Simulation summary

Compound	Symmetry	System	Method	Remark	Result
CaFe6As4	P-6m2	-	r2SCAN	-	d ln μ/d ln V of the magnetic moment μ 0.95; bulk modulus under hydrostatic loading 80.9 GPa
C8H14O10	P21/c	-	r2SCAN+rVV10	-	mh* (∥ b) 12 m0; hole eff. mass (6° from bc-plane normal) 18 m0; mh* (6° from c) 24 m0
FrTaN2	I-42d	-	r2SCAN	-	energy spacing of the two uppermost valence bands 0.00 eV
BaNiAl	P213	-	r2SCAN	-	shortest Ni–Al distance 2.41 Å; shortest Ba–Ni distance 2.89 Å
ZrNiCuZn	F-43m	-	r2SCAN	metallic, and in good metals electrons carry most of the heat	Pugh's ratio B/G 4.60; longitudinal sound velocity 4.84 km/s; shear-wave speed cs 1.99 km/s; average speed of sound 2.25 km/s; characteristic Debye temperature Θ 276 K; minimum lattice thermal conductivity κ_min 0.83 W/(m·K)
Sn3Sb	P4/mmm	Sb-121 Moessbauer spectrometry	r2SCAN+rVV10	-	δIS (Sb, rel. to InSb) -1.54 mm/s; e²qQ for Sb -0.41 mm/s
CuHf2F11	C2/c	-	HSE06	-	theoretical minimum direct energy gap 2.85 eV; theoretical band gap including spin-orbit coupling 2.85 eV
WTe3O12	P-1	-	r2SCAN	-	electric field gradient (EFG) Vzz at tungsten nuclei -3.93 ×10²¹ V/m²; asymmetry parameter of the electric field gradient at W 0.50